Computed values

Si28B6P4O75 model of BPSG with three B and two P for every 14 Si, reaction P-O + HF → P-F + H-O of one molecule with one P-O bond, at one 1.57 Å bond picked for a low transition state and for a low product, with the attacked P bonded to 4 O, and the leaving O to 1 P and 1 Si at an angle of 151° to the bond, at the transition state / r²SCAN+rVV10 (remark: the glass is a bond-switching model; other bonds change too; the highest of 2 saddles; the H passes by way of another atom; a higher saddle may lie on the way) / imaginary wavenumber ν̃‡ with the spectator glass atoms fixed 202 1/cm / distance between the attacked P and the leaving O 2.24 angstrom / P–F_mol distance at the attacked P 1.56 angstrom / separation of the migrating hydrogen from the molecule-derived fluorine 3.21 angstrom / d(O_leaving–H_transferred) 1.49 angstrom
TiO2 with an amorphous structure, reaction Ti-O + H2 → Ti-H + H-O of one molecule with one Ti-O bond, transition structure for attack on a 1.87 Å bond picked for a low-energy TS, target Ti 5-fold coordinated by O, leaving O 3-fold by Ti at 101° and 124° to the bond / r²SCAN+rVV10 (remark: a learned potential made the glass; other bonds change too; reducing the cations instead may be far more favourable; the attacked bond doesn't fully break) / imaginary wavenumber ν̃‡ with the spectator glass atoms fixed 493 1/cm / distance between the attacked Ti and the leaving O 2.00 angstrom / d(Ti–H) between the attacked atom and the attacking atom from the molecule 2.50 angstrom / distance between the molecule's attacking and transferred hydrogen atoms 0.99 angstrom / d(O_leaving–H_transferred) 1.20 angstrom
Al2O3 with an amorphous structure, reaction Al-O + H2 → Al-H + H-O of one molecule with one Al-O bond, at one 1.83 Å bond picked for a low transition state and for a low product, with the attacked Al bonded to 5 O, and the leaving O to 3 Al at angles of 118° and 148° to the bond, at the transition state / r²SCAN+rVV10 (remark: a learned potential made the glass; other bonds change too) / imaginary wavenumber ν̃‡ with the spectator glass atoms fixed 326 1/cm / distance between the attacked Al and the leaving O 3.03 angstrom / d(Al–H) between the attacked atom and the attacking atom from the molecule 1.73 angstrom / distance between the molecule's attacking and transferred hydrogen atoms 0.94 angstrom / d(O_leaving–H_transferred) 1.30 angstrom
amorphous LaAlO3, reaction La-O + NH3 → La-NH2 + H-O of one molecule with one La-O bond, at one 2.37 Å bond picked for a low product, with the attacked La bonded to 6 O, and the leaving O to 4 La at angles of 96°, 115° and 138° to the bond, at the transition state / r²SCAN+rVV10 (remark: a learned potential made the glass; other bonds change too; the attacked bond doesn't fully break) / imaginary wavenumber ν̃‡ with the spectator glass atoms fixed 1349 1/cm / distance between the attacked La and the leaving O 2.39 angstrom / La–N_mol distance at the attacked La 2.94 angstrom / separation of the migrating hydrogen from the molecule-derived nitrogen 1.36 angstrom / d(O_leaving–H_transferred) 1.28 angstrom